Calculated properties

| formula | space group | case | functional | result |
|---|---|---|---|---|
| Pb2Fe2OS2F2 | I4/mmm | on the lattice of Ba2Fe2OS2F2 | PBEsol+DMFT | maximum dynamically screened moment of a d shell in the paramagnetic state 3.806 μB; highest instantaneous on-site magnetic moment of the d electrons 3.834 μB |
| BaCdOSe | P6₃mc | (0001) biaxial strain, ε = +1.5% | rMS-RPBEl | strain energy E_s 3.323 meV/atom; direction-averaged in-plane stress σ_ip (positive for tension) 1.316 GPa |